DFT results

Compound; System; Functional; Remark; Energy of co-adsorbing both molecules ahead of reaction (negative when bound) [eV]; Energy change on going from the separated reactants to the separated products [eV]; Reaction energy from separated reactants to separated products, best site found [eV]; Reaction energy to the adsorbed product state, referenced to the separated reactants, before desorption [eV]; ΔE_des for release of both gas-phase products [eV]
alpha-cristobalite SiO₂ (101) surface, single silanol coverage 4.9 /nm²; "reaction O-WF5* + H2O + H2O → O-WF4(OH)* + HF + H2O (co-reactant's ligand exchange; following O-H* + WF6 → O-WF5* + HF; the grafted W is bonded to one O of the surface), A = 1.63 nm² per surface cell"; rev-vdW-DF2//r²SCAN+rVV10; not checked against measurements; -1.31; 0.06; -0.04; -1.31; 1.37